crystal & space group & system & functional & remark & formation enthalpy [eV/atom] \\
\hline
La5YP2As4 & C2/m & - & PET-OMat-S (machine-learned potential) & - & -1.56 \\
ScBi3S6 & R-3, rhombohedral & - & MS-B86bl & - & -0.63 \\
Ti4Mn4Co4SnGe3 & P-43m & - & r2SCAN meta-GGA & - & -0.28 \\
MgAgCl3 & P-31m, trigonal & - & r2SCAN meta-GGA & - & -1.51 \\
Y2Ni3 & Cmce & - & MS0 & doubtful: it includes the strain energy of another functional's geometry & -0.37 \\
Nb6Ag3Hg & Amm2 & - & r2SCAN meta-GGA & - & 0.09 \\
MoPd2Ge3 & Pmc21 & - & r2SCAN meta-GGA & - & -0.33 \\
Nb2Mo2CN3 & P2/m, monoclinic & - & HSE06 hybrid DFT & doubtful: it includes the strain energy of another functional's geometry & -0.70 \\
ScPd2Ga & Fm-3m & - & SevenNet-l3i5 (machine-learned potential) & - & -0.87 \\
YScTa2Ir4Sb4 & Pm, monoclinic & - & PET-OMAD-S (machine-learned potential) & - & -0.72 \\
Ta3Te4 & P63/m & - & GGA-PBEsol & - & -0.32 \\
Ge8SeS3Te4 & - & atomically thin sheet & GGA-PBEsol & - & -0.07 \\